Computed values

gas-phase oxidative addition Rh(C2H4)Cp + SiHCl3 → RhH(SiCl3)(C2H4)Cp by ωB97M-V//ωB97X-D3(BJ) => Eckart tunneling factor at the highest transition state (100 °C) 1, Eckart tunneling factor at the highest transition state (200 °C) 1, Eckart tunneling factor at the highest transition state (300 °C) 1, Eckart tunneling factor at the highest transition state (400 °C) 1